Calculated properties

When a Ga atom (bonded to 6 O; 3.73 Å from the defect) at interstitial H (charge -1; as H on metal; nearest metals Ga at 1.6 Å, Ga at 1.7 Å, Ga at 2.9 Å, Ga at 3.1 Å and Ga at 3.2 Å) in a-InGaZnO (In:Ga:Zn = 1:4:1) is calculated with r2SCAN (remark: not checked against measurements; a learned potential made the glass; usually not the lowest form at this charge; without the cell's charged background, about 0.2 eV higher per unit of positive charge; with the core hole its sign may differ), the initial-state contribution to the Ga 1s binding energy shift from the average over Ga atoms in the defect-free film is -0.33 eV and the initial-state Ga 1s core-level binding energy shift relative to the same atom in the defect-free structure is 0.01 eV. When an In atom (neighbours O at 2.06, 2.08, 2.18 and 2.25 Å; nearest metal In at 3.05 Å; 1.88 Å from the defect) at an O vacancy (charge +1; the missing O was bonded to 2 In and 1 Ga; nearest metals In at 1.9 Å, In at 2.2 Å, Ga at 2.9 Å, Ga at 3.2 Å and Zn at 3.2 Å) in low-density amorphous structure of InGaZnO4 at 5.53 grams per cubic centimetre is calculated with LAK on r²SCAN geometries (remark: a learned potential made the glass; this form is never the stable one in HSE06), the s-orbital spin population in the atom's PAW sphere is 0.055 electrons, the spin-up minus spin-down p occupancy of the atom's PAW sphere is 0.068 electrons and the d-projected spin population within the atomic PAW sphere is 0.010 electrons. When the reaction Mo((CH3)3CN)2Cl2(g) + 2 Zn(C2H5)2(g) → Mo(s) + 2 Zn(C2H5)Cl(g) + 2 CH3C(CH2)CH3(g) + 2 C2H4(g) + 2 H2(g) + N2(g) is calculated with CCSD(T) with measured sublimation enthalpies, the enthalpy of reaction at 298 K is 0.97 eV. When the reaction IrH* + H* → Ir* + H2* on Al/Ir-terminated IrAl(110) is calculated with r²SCAN+rVV10//rev-vdW-DF2 (remark: this method puts whole depositions too far uphill), the energy change of the surface reaction, each species adsorbed on its own is 1.31 eV. We ran ωB97M-V//r²SCAN+rVV10 on the etch step (*Si)3SiH + HF(g) → (*Si)2SiHF + *SiH (HF breaking the Si-Si back bond) on (111) surface of silicon with one H atop every top-layer Si atom (1.15 nm² supercell) (remark: not checked against measurements) and found that its adsorption energy before reaction (negative if bound) is -0.11 eV and its product energy with respect to the separated reactants is -0.33 eV. We ran rev-vdW-DF2 on Ru(C2H5)Cp(CO)2 adsorbed on Ru(0001) precovered with 10.1 O per nm² (supercell area of 1.59 nm²) (remark: this method missed its lab check on clean surfaces) and found that its E_ads (negative if bound) is -1.11 eV and its coverage-induced change in adsorption energy from the clean surface (positive if weaker) is 1.70 eV. When a surface O atom (bonded to Hf, and to Mo of the adsorbate; 2.2 Å below the adsorbate-free surface's top heavy atom) beside reacted MoO2Cl2 (split into ClMoO2 (on Hf and O) and Cl (on Hf)) on amorphous HfO2 with a surface fluorine density of 6.7 nm⁻² (coverage 0.84 × 10¹⁴ cm⁻²) is calculated with r²SCAN+rVV10 (remark: one small patch, and a learned potential made the glass; the surface is metastable, as it has a lower form; other products may be lower), the bonded O–Hf distance is 2.21 Å and the distance from surface O to the bonded Mo atom of the adsorbate is 1.74 Å. We ran r2SCAN on cleavage on the (100) plane of RhAl (Pm-3m) (cut between atomic planes 1.49 Å apart, with Al outermost on one side and Rh on the other) (remark: not checked against measurements; r2SCAN probably overstates the clean faces' magnetism) and found that its relaxed work of separation W_sep in the 1×1 surface cell (both surfaces combined) is 5.98 J/m2, its ideal work of separation W_sep to create two unrelaxed surfaces is 6.34 J/m2, its maximum traction under rigid separation is 34.3 GPa, its displacement jump at peak traction is 0.66 Å and its rigid W_sep per broken bond is 0.58 eV. When the gas-phase reaction SeCl(NHtBu) → SeCl + NHtBu is calculated with r²SCAN-D4//PBE0-D3(BJ) (remark: not checked against measurements), the bond-breaking enthalpy at 298 K is 238.6 kJ/mol. When CHCHCCHCH* + O* -> CHCHCCHC* + OH* on Ni (111) is calculated with optB88-vdW//rev-vdW-DF2 (remark: the same calculation in rev-vdW-DF2 missed its lab check), the activation barrier from reactants adsorbed at infinite separation is 1.57 eV. When NbH2 on Si-terminated NbSi2(10-12) is calculated with optB88-vdW//rev-vdW-DF2 (remark: the same calculation in rev-vdW-DF2 missed its lab check; the surface itself rearranges), the E_form (ref. Nb(s), H2(g)) is -0.52 eV. We ran RPBE on oxygen displaced off-center from the silicon lattice site in HfSi2 (Cmcm) (4c silicon site, first neighbor another silicon atom 2.39 Å away) (remark: not checked against measurements) and found that its formation energy relative to the most stable O site in the extreme Hf-rich limit, where a native defect has zero formation energy is 0.00 eV, its formation energy relative to the most stable O site in the extreme Si-rich limit, where a native defect has zero formation energy is 0.45 eV and its formation energy above that of the most favorable O site, for chemical potentials at the middle of their allowed range is 0.00 eV. We ran r²SCAN on r²SCAN+rVV10 geometries on a surface O atom (bonded to Si, and to Al of the adsorbate; 0.3 Å below the adsorbate-free surface's top heavy atom) beside the adsorbed product of the step O-AlMe(OiPr)* + O3 → O-Al(OiPr)(OOOMe)* (earlier: AlMe2(OiPr) monomer binds at O-H and loses Me as CH4) on α-cristobalite SiO2(101) slab with single (Q3) silanols at a coverage of 4.9 nm⁻² (coverage 0.61 × 10¹⁴ cm⁻²) (remark: the product may have lower forms) and found that its O Bader charge (ground state) is -1.62 e and its q_Bader(O) with the core hole (hole charge included) is -0.88 e. We ran rev-vdW-DF2 on an adlayer of atomic C on Si-terminated CoSi2(111) (1.12 nm² cell) (remark: not checked against measurements; the surface itself rearranges) and found that its adlayer formation energy per adsorbate at 0.9/nm², with gaseous CH4 and H2 as reference states is 2.83 eV, its adlayer formation energy per adsorbate at 9.9/nm², with gaseous CH4 and H2 as reference states is 2.44 eV and its adlayer formation energy per adsorbate at 13.5/nm², with gaseous CH4 and H2 as reference states is 2.55 eV. When SiI2OCH3 adsorbed on Si-terminated TaSi2(10-12) is calculated with r²SCAN+rVV10//rev-vdW-DF2 (remark: the same calculation in rev-vdW-DF2 missed its lab check), the formation energy referenced to gas-phase CH4, H2O, SiH4, HI and H2 is -2.58 eV. When anatase TiO2 with 6 Sn for Ti in 8 formula units (one quasi-random cell, stress-free) is calculated with HSE06 on r²SCAN+rVV10 geometries (remark: the same calculation in r2SCAN+rVV10 missed its lab check; these methods wrongly put other TiO2 phases below rutile), the total-energy difference (this phase minus rutile) is 102.5 meV per formula unit. We ran DD-PBE0 on interstitial oxygen in amorphous indium gallium zinc oxide (In:Ga:Zn = 5:1:3) (at a site where it rests at charge 0 as a peroxide ion, with O bonded to Ga at 2.03 Å, Zn at 2.14 Å, In at 2.37 Å, and O bonded to Zn at 2.13 Å, Zn at 2.21 Å, In at 2.31 Å, Fermi level at the conduction band minimum, against ½O2) (remark: a learned potential made the glass; not checked against measurements, and a related check on crystals missed; one site in one model) and found that its formation energy at charge 0 is 0.64 eV and its formation energy at charge -2 is -1.27 eV. When the gas-phase formation of AlCl2I and SiH2ClI from AlCl3 and SiH2I2 via ligand exchange is calculated with ωB97X-D3(BJ), the entropy of activation at 298 K with respect to the free reactants (singlet channel, 1 bar standard state) is -170.4 J/(mol K) and the ΔZPVE from the separated reactants to the singlet TS is 3.1 kJ/mol. We ran harmonic transition-state theory on RPBE//rev-vdW-DF2 on the decomposition of adsorbed Ta(NH)Cl4 to adsorbed TaNCl4 and adsorbed H on the nitrogen-terminated (10-11) face of ε-TaN (remark: the barrier may be far too high, as the path may not begin at the reactant's lowest pose) and found that its 300 °C reverse rate constant per site at unit coverages, log10(k/s⁻¹) is -4.8. We ran HISS on an O vacancy with added 2 H near the interface of amorphous Al2O3 on amorphous SiO2 (0.6 Å into the amorphous Al2O3 from interface 1) (remark: one site in one model; a lower structure may be missing; the passivant doesn't stay bonded at the defect; includes a wider rearrangement of the stack; an unsure charge correction; its depth differs with its charge; not checked against measurements) and found that its energy required to remove 2 H as free atoms, with E_F at the VBM of amorphous Al2O3 is 10.60 eV. When Rh on Zr's site in monoclinic ZrO2 (P21/c) (net spin 1 μB at charge -2 and 0 μB at charge -3) is calculated with DD-r²SCAN (remark: one charge is never the lowest (negative U)), the ΔQ in the one-dimensional configuration coordinate diagram (-2/-3) is 2.43 amu^½ Å and the maximum atomic displacement between charge states -2 and -3 is 0.20 Å. We ran RPBE on Ga migration by the vacancy mechanism in MnP-type NiSi (Pnma) (path: the lowest for long-range travel along one line, on Ni's site, paired with a vacancy of Ni) (remark: a rival form or path lies close; not checked against measurements) and found that its volume of migration, defined as +∂E_m/∂p is 7.6 Å^3, its dE_m/dε for in-plane biaxial strain, (001) plane (ε > 0 in tension) is -58 meV/% and its slope of the hopping barrier versus tensile strain for uniaxial loading along [100] is -41 meV/%. When the reaction MoO2Br2 → MoO2Br* + Br* at a full inhibitor layer of butanethiol (bound by BuSH → C4H9S* + ½ H2; 5.6 per nm²) on bare TiN(100) (1.78 nm² cell, gas at 10 Pa) is calculated with transition-state theory on rev-vdW-DF2//r²SCAN+rVV10 (remark: not checked against measurements; from a constrained structure, not a true saddle; other bonds change too; the inhibitors move aside, over an unknown barrier; the product can fall back, so it assumes a further step that takes 1 s; the reference layer relaxed to a lower form; the top may be a constrained point on the way into the layer; with estimated vibrations), the log10 of net reaction events per site per second at 250 °C, disregarding competing reactions is -14.2, the log10 of net reaction events per site per second at 400 °C, disregarding competing reactions is -11.2 and the log10 of net reaction events per site per second at 550 °C, disregarding competing reactions is -10.4. When gaseous SbPhCl2 (name: dichloro(phenyl)antimony) is calculated with ωB97M-V//ωB97X-D3(BJ), the C 2p character of the orbital vacated on vertical ionization is 95 % and the √⟨r²⟩ of the orbital emptied upon vertical ionization is 1.9 Å.